Q: What does transition-state theory on RPBE//r2SCAN+rVV10 give for the reaction Ga-O-H* + Sn(NMe2)4 → Ga-O-Sn(NMe2)3* + HNMe2 (next cycle's ligand exchange; following O-H* + GaMe3 → O-GaMe2* + CH4 and then O-GaMe2* + H2O → O-GaMe(OH)* + CH4 and then O-GaMe(OH)* + H2O → O-Ga(OH)2* + CH4; the grafted Ga is bonded to one O and one OH of the surface) on α-cristobalite SiO2(101) with 4.9 single silanols per nm² (1.63 nm² cell) (remark: r2SCAN+rVV10 missed its lab check on barriers; a barrierless path may exist; a lower path may exist; the starting surface has a lower form)?
A: The log10(k/s⁻¹) from the adsorbed state at 100 °C is 8.8, the log10(k/s⁻¹) from the adsorbed state at 200 °C is 9.7, the log10(k/s⁻¹) from the adsorbed state at 300 °C is 10.3 and the log10(k/s⁻¹) from the adsorbed state at 400 °C is 10.8.

Task: estimate the all-electron r2SCAN ΔSCF on r2SCAN+rVV10 geometries result for a Cl atom (bonded to W; one of 6 alike) of gaseous tungsten hexachloride (WCl6) (isolated molecule) (remark: its lab check passed, but lacked some of these elements).
Answer: Cl 2p3/2 XPS chemical shift referenced to the Cl atom bonded to H in the free HCl molecule -1.66 eV

Task: estimate the r2SCAN result for a Ga atom (bonded to 4 O; 2.76 Å from the defect) at interstitial H (charge +1; as a hydroxyl; nearest metals Zn at 2.6 Å, Ga at 2.8 Å, In at 2.8 Å, In at 2.8 Å and Ga at 2.9 Å) in amorphous In-Ga-Zn oxide (In:Ga:Zn = 2:1:3) (remark: such values missed their lab check; a learned potential made the glass; includes a lasting rearrangement of the glass).
Answer: C_Q(⁷¹Ga) -12.9 MHz and quadrupole asymmetry parameter η 0.69

Task: estimate the LAK on r2SCAN geometries result for an O atom (bonded to 4 In; 2.88 Å from the defect) at interstitial H (charge +1; as a hydroxyl; nearest metals Zn at 2.4 Å, Zn at 2.5 Å, Zn at 2.5 Å, In at 2.6 Å and Zn at 2.6 Å) in amorphous In-Zn mixed oxide with a molar In-to-Zn ratio of 1:2 (remark: such values missed their lab check; a learned potential made the glass).
Answer: ¹⁷O NMR quadrupolar coupling parameter C_Q 1.57 MHz

Task: estimate the HSE06 ΔSCF on r2SCAN+rVV10 geometries result for a Cl atom (bonded to Hf of the surface; accepting an H bond from O) of reacted SiMeCl3 (split into CH3Cl2Si (on Hf and O) and Cl (on Hf)) on monoclinic HfO2(-111) hydroxylated to 2.3 bridged and 2.3 terminal OH groups/nm² (adsorbed at an areal density of 0.76/nm²) (remark: not checked against measurements; other products may be lower).
Answer: core-level Cl 2p3/2 binding-energy shift (relative to Cl bonded to Si in gaseous SiMeCl3) -3.40 eV

Q: What does r2SCAN give for F on S's site next to N on S's site in 2H-MoS2 in P63/mmc (2H polytype, at the measured lattice, charge -1, Cs symmetry, atom: the defect's F, with 3 Mo and 1 N as neighbours)?
A: The largest principal self-force constant with all other atoms frozen is 10.5 eV/Å², the middle eigenvalue of the on-site force-constant matrix with all other atoms held fixed is 4.32 eV/Å² and the smallest eigenvalue of the on-site force-constant matrix with all other atoms held fixed is 3.58 eV/Å².

Q: What does r2SCAN+rVV10 give for the reaction O-H* + (O)2Zr(C5H5)(NMe2)* → (O)3Zr(C5H5)* + HNMe2 (later ligand exchange; following O-H* + ZrCp(NMe2)3 → O-Zr(C5H5)(NMe2)2* + HNMe2 and then O-H* + O-Zr(C5H5)(NMe2)2* → (O)2Zr(C5H5)(NMe2)* + HNMe2; the grafted Zr is bonded to three O of the surface) on α-Al2O3(0001) bearing 15.3 bridging OH per nm² (hydroxylated) (lateral cell size 1.37 nm²) (remark: this method missed its lab check on barriers; a higher saddle may lie on the way; the proton has already passed before the step; the saddle may be that of another motion; the starting fragment isn't quite the equation's)?
A: The Ea is 0.81 eV, the Ea,rev (from adsorbed products) is 0.09 eV and the effective barrier with desorption included (largest climb from any state to a later one along the reaction path) is 1.17 eV.

Q: What does r2SCAN+rVV10 give for the band of the Si-N stretch of NH2 bonded to Si (mixed with the motion of the slab's own bonds; the higher in wavenumber of 2 such; 2 modes per cell) at the reacting site before the step N-H* + N-Hf(NH2)3* → (N)2Hf(NH2)2* + NH3 (earlier: HfCl4 binds at N-H and loses Cl as HCl, then NH3 replaces the grafted group's Cl with NH2, releasing HCl (three times)) on β-Si3N4(0001) with 6.0 NH2/nm² and 6.0 NH/nm² (A_cell = 1.5 nm²)?
A: The mean length of the bonds involved in the stretch is 1.719 Å and the k∥ (Cartesian, interatomic, along the bond) is 20.7 eV/Å².